Q: What does r2SCAN+rVV10 give for interstitial O near the interface of amorphous Al2O3 on monolayer MoS2 (2.1 Å into the amorphous Al2O3 from interface 1, bonded to 1 Al + 1 O at charge +2, bonded to 2 Al + 1 H at charge -2) (remark: one site in one model; the glass itself may hold the carrier; includes a wider rearrangement of the stack; not converged with the cell's size; an unsure charge correction; the same calculation in HSE06 missed its lab check)?
A: The trap level Et(+2/0) measured from EV of the MoS2 monolayer is 0.12 eV.

Task: estimate the r2SCAN+rVV10 result for an S vacancy decorated with 2 F atoms in the interfacial region of amorphous HfO2 on monolayer MoS2 (within 1L MoS2, 1.5 Å away from interface no. 1) (remark: one site in one model; one charge is only metastable; the defect moves or rebonds away from this site; includes a wider rearrangement of the stack; involves a charge at which the stack's own anions bond to each other; the same calculation in HSE06 missed its lab check).
Answer: trap level Et(+2/0) measured from EV of the MoS2 monolayer -0.16 eV

Task: estimate the TASK result for a near-interface hydrogen interstitial in a-SiO2/ML-MoS2 (0.4 Å into monolayer MoS2 from interface 1, bonded to 1 O in charge state +1 and to 1 H in charge state -1) (remark: one site in one model; includes a wider rearrangement of the stack; the defect moves or rebonds away from this site; its depth differs with its charge; the same calculation in HSE06 missed its lab check).
Answer: trap level Et(+1/-1) measured from EV of the MoS2 monolayer 1.03 eV